Computed values

| formula | space group | system | functional | remark | result | expt. |
|---|---|---|---|---|---|---|
| Ru2CoCu | Pmmm | - | DFT-PBEsol | doubtful | lattice constant a 2.565 Å; lattice constant b 3.672 Å; c 5.133 Å; crystallographic density Dx 11.15 g/cm3; average nearest-neighbour interatomic distance 2.533 Å; shortest Co nearest-neighbour distance 2.565 Å | - |
| ordered In0.5Al0.5Sb | P-4m2, no. 115 | - | DFT (LDA) | - | modulus of rigidity (Hill average) 26.67 GPa; VRH Young's modulus 68.43 GPa; E − E(P3m1) -9.81 meV per atom; VRH Poisson's ratio 0.283; estimated Vickers hardness (empirical correlation) 4.027 GPa | - |
| ordered Ru2Hf0.5Zr0.5Si2 | P4/mmm, no. 123 | - | WC | - | density of electronic states g(E) within roughly 0.2 eV on either side of the Fermi level 0.421 states/eV per atom | - |
| zinc metasilicate | R32, no. 155 | - | DFT-PBE | - | crystallographic density Dx 5.140 g/cm3; average nearest-neighbour interatomic distance 1.850 Å; lattice constant a 4.959 Å; c 12.88 Å; mean Zn-site bond distance (CN = 6) 2.135 Å | ZnSiO3 (ilmenite, R-3): density = 5.253 g/cm³ (X-ray density, powder X-ray diffraction) |
| CdIn2Sb4Sn | Cm, no. 8 | +1.5% (001) biaxial strain, out-of-plane dimension fixed | DFT-PBEsol | - | average nearest-neighbour interatomic distance 2.829 Å; shortest Cd nearest-neighbour distance 2.799 Å; maximum first-shell Cd–neighbour separation r_max 2.872 Å | - |
| AlB7N4P4 | Pmm2, no. 25 | - | PBE+D3(BJ) | - | computed energy band gap 0.00 eV | - |
| ordered RuGe0.25Si0.75 | R3, no. 146 | uniaxial strain ∥ [0001]: +1.2% | DFT-r2SCAN | - | computed energy band gap 0.24 eV | - |
| germanium tetrabromide | P-43m, no. 215 | - | r²SCAN+D3(BJ) | doubtful | me* 0.55 m_e | - |
| Mo2Te8VW | Pm, no. 6 | +2.4% (001) biaxial strain, out-of-plane dimension fixed | DFT (LDA) | - | density of electronic states g(E) within roughly 0.4 eV on either side of the Fermi level 0.409 states/eV per atom | - |
| ordered WS0.25Se1.75 | Cm, no. 8 | uniaxially strained by +3% along [100], zero transverse strain | PBE+D3(BJ) | - | E_strained − E_unstrained 2.846 meV per atom; uniaxial tensile stress (negative in compression) 1.491 GPa | - |
| BCMn | P-6m2, no. 187 | - | DFT-PBEsol | doubtful: it includes the strain energy of another functional's geometry | formation energy from the elements 0.09 eV atom⁻¹ | - |
| H4K2Mg | I4/mmm, no. 139 | biaxial ε∥ = +3.6%, (001) plane | AM05 | - | low-frequency dielectric constant 9.6 | - |
| ordered Ga0.5Al0.5N | P3m1, no. 156 | +3% (0001) biaxial strain, out-of-plane dimension fixed | DFT-PBEsol | without LO-TO splitting | maximum zone-center phonon frequency (no LO-TO splitting) 776 cm-1 | - |
| rutile (titanium dioxide) | - | biaxial ε∥ = -0.5%, (001) plane | DFT-PBEsol | - | lattice constant a 4.571 Å; c 2.952 Å; crystallographic density Dx 4.299 g/cm3; average nearest-neighbour interatomic distance 1.945 Å; shortest O nearest-neighbour distance 1.945 Å; maximum first-shell O–neighbour separation r_max 1.966 Å | unstrained TiO2 (rutile, P42/mnm): a = 4.58, c = 2.95 Å, density = 4.2 g/cm³ |
| ordered W0.75Mo0.25Si2 | C2/m, no. 12 | - | DFT-PBE | - | formation energy from the elements -0.33 eV atom⁻¹ | - |
| boron nitride | P-6m2, no. 187 | - | DFT (LDA) | - | formation energy from the elements 0.93 eV atom⁻¹ | BN (hexagonal, P63/mmc): formation enthalpy = -60.2 kcal/mol (298 K, fluorine combustion calorimetry) |